bare HfO₂(001) (monoclinic, rearranged, 11.4 HBr adsorbed per nm²), 1.05 nm² cell; r²SCAN+rVV10 (remark: a rebuilt layer, which a real surface needn't reach); ⟨q_Bader⟩ before modification, surface Hf sites taking up 1 added Br: 2.65 e; mean net atomic charge (Bader) after modification, surface Hf with 1 added Br neighbours: 2.72 e; pre-modification average Hf–O back-bond distance (bonds that remain unbroken) at surface Hf sites that bind 1 added Br: 2.087 angstrom; d_bb(Hf–O), mean over intact back bonds, after modification, surface Hf bonded to 1 added Br: 2.131 angstrom